{"formula": "NbFeCoSi", "sg": "F-43m, no. 216", "xc": "PET-OMat-S (machine-learned potential)", "cell volume per atom [Å³ per atom]": 12.8}
{"formula": "α-magnesium sesquicarbide", "xc": "rMS-RPBEl", "cell volume per atom [Å³ per atom]": 12.9}
{"formula": "In₂BiSbS₆", "sg": "Pmn2₁, no. 31", "case": "(100) in-plane biaxial strain of +0.75%", "xc": "HSE", "cell volume per atom [Å³ per atom]": 25.2}
{"formula": "Ca2PdAuP2", "sg": "Amm2", "xc": "HSEsol", "cell volume per atom [Å³ per atom]": 19.9}